MnCrNb2P2 in Pmn21; AM05; electronic density of states near the Fermi level (within about 0.4 eV): 0.759 states/eV per atom; spin polarisation near the Fermi level: -15.89 %; highest spin moment of any atom: 1.449 μ_B
rock-salt ScN, neutral hydrogen in an interstitial position, 32-atom simulation cell; revTPSS; electronic density of states near the Fermi level (within about 0.4 eV): 0.066 states/eV per atom
PtSTe in P-3m1, neutral sulfur antisite on the platinum site (next to 6 S), 24-atom simulation cell; r2SCAN+D3(BJ); electronic density of states near the Fermi level (within about 0.4 eV): 0.323 states/eV per atom
RuMo in P-6m2, chromium at the molybdenum position, 1/18 substitution; r2SCAN+rVV10; electronic density of states near the Fermi level (within about 0.4 eV): 0.903 states/eV per atom
AlTi2N MAX phase, lead at the aluminum position, 1/8 substitution; DFT-PBE; electronic density of states near the Fermi level (within about 0.4 eV): 0.464 states/eV per atom
Si2CGe in P63mc, nitrogen at the carbon position, 1/8 substitution; DFT-PBE; electronic density of states near the Fermi level (within about 0.4 eV): 0.218 states/eV per atom
Li4Na2HgPb in P4/mmm; DFT-PBEsol; electronic density of states near the Fermi level (within about 0.4 eV): 0.401 states/eV per atom
Si3C in R-3m, phosphorus at the silicon position (next to 3 C), 4.17% P-doped; SCAN; electronic density of states near the Fermi level (within about 0.4 eV): 0.174 states/eV per atom
CaAl2Si2 in P-3m1; DFT-PBEsol; electronic density of states near the Fermi level (within about 0.4 eV): 0.157 states/eV per atom
NiRu2 in P-3m1, cobalt at the ruthenium position, 25% Co-doped; DFT-PBE; electronic density of states near the Fermi level (within about 0.4 eV): 1.399 states/eV per atom; spin polarisation near the Fermi level: -11.31 %; total spin magnetic moment of the cell: 2.027 μ_B; highest spin moment of any atom: 1.614 μ_B
costibite CoSbS; rev-vdW-DF2; electronic density of states near the Fermi level (within about 0.4 eV): 0.250 states/eV per atom
Sn2GeSi in P3m1, antimony at the silicon position (next to 4 Sn), 1/8 substitution; AM05; electronic density of states near the Fermi level (within about 0.4 eV): 0.199 states/eV per atom
Sn4AuPt in R-3m, lead at the tin position (10-fold site), 1/16 substitution; DFT-PBE (remark: doubtful); electronic density of states near the Fermi level (within about 0.4 eV): 0.480 states/eV per atom
Sn8AuPt in C2; DFT-PBEsol; electronic density of states near the Fermi level (within about 0.4 eV): 0.405 states/eV per atom
TiZr4N5 in R-3m, sulfur at the nitrogen position (site 2 of 3), 20% S-doped; DFT-r2SCAN; electronic density of states near the Fermi level (within about 0.4 eV): 0.410 states/eV per atom
WSiC2 in P63mc, neutral native silicon interstitial, 32-atom simulation cell; DFT-PBEsol; electronic density of states near the Fermi level (within about 0.4 eV): 0.377 states/eV per atom
BaAu5 in P6/mmm; DFT-PBEsol; electronic density of states near the Fermi level (within about 0.4 eV): 0.401 states/eV per atom
Al4CuIr in I422, neutral iridium vacancy defect, 24-atom simulation cell; DFT-r2SCAN; electronic density of states near the Fermi level (within about 0.4 eV): 0.353 states/eV per atom
TiHfSi2 in Pmn21, zirconium at the hafnium position, 25% Zr-doped; SCAN; electronic density of states near the Fermi level (within about 0.4 eV): 0.322 states/eV per atom
LiHg3 in P63/mmc, Mg substituting for Li, under +1.2% of biaxial strain in the (0001) plane, 25% Mg; PBE+rVV10L (remark: doubtful); electronic density of states near the Fermi level (within about 0.4 eV): 0.270 states/eV per atom
Cr3Si in Pm-3n, As substituting for Si, 25% As; DFT-PBE; electronic density of states near the Fermi level (within about 0.4 eV): 0.749 states/eV per atom
Nb4AsP3 in C2, Hf substituting for Nb (site 2 of 3), 6.25% Hf; DFT-PBE; electronic density of states near the Fermi level (within about 0.4 eV): 0.318 states/eV per atom
NbTa5N3 in Cm; DFT (LDA); electronic density of states near the Fermi level (within about 0.4 eV): 0.375 states/eV per atom
Al6Cu2Ru in P-3m1, neutral aluminum antisite on the ruthenium site, 36-atom simulation cell; DFT-PBEsol; electronic density of states near the Fermi level (within about 0.4 eV): 0.343 states/eV per atom
W3Ge2Si4 in Fmm2, neutral tungsten vacancy defect (next to 2 Ge and 8 Si), 27-atom simulation cell; DFT (LDA); electronic density of states near the Fermi level (within about 0.4 eV): 0.189 states/eV per atom
VTi2WO8 in Cmm2; DFT-r2SCAN; electronic density of states near the Fermi level (within about 0.4 eV): 0.340 states/eV per atom; spin polarisation near the Fermi level: 70.10 %; highest spin moment of any atom: 1.498 μ_B
LaB4C2 in Amm2, hafnium at the lanthanum position, 1/4 substitution; DFT (LDA); electronic density of states near the Fermi level (within about 0.4 eV): 0.187 states/eV per atom
L12 Au3Pt, neutral gold vacancy defect, 32-atom simulation cell; DFT-PBE; electronic density of states near the Fermi level (within about 0.4 eV): 0.469 states/eV per atom
CuS2 in Pa-3; DFT (LDA); electronic density of states near the Fermi level (within about 0.4 eV): 0.477 states/eV per atom
HfTaNb2C4 in P4mm; r2SCAN+SOC; electronic density of states near the Fermi level (within about 0.4 eV): 0.300 states/eV per atom
Bi3V6Sb in R3m; DFT-PBEsol; electronic density of states near the Fermi level (within about 0.4 eV): 0.944 states/eV per atom; excess enthalpy over a mechanical mixture of R-3m V3Sb2 and R-3m V3Bi2: 13.31 meV/atom
NbZr2CN2 in Imm2; DFT-r2SCAN; electronic density of states near the Fermi level (within about 0.4 eV): 0.318 states/eV per atom